Pca2_1 ZrO<sub>2</sub> (101) slab in vacuum (6 cation layers), polar axis ∥ c, H<sub>2</sub>O adsorbed on both sides (3 per side per 37 Å² cell), the positive side losing 1 H⁺ per cell to the negative side by one-shot HSE06 on r2SCAN+rVV10 orbitals and geometries (remark: not checked against measurements; the bare film is only metastable) => H<sub>2</sub>O adsorption energy per cell relative to the bare film (negative = favorable) -7.978 eV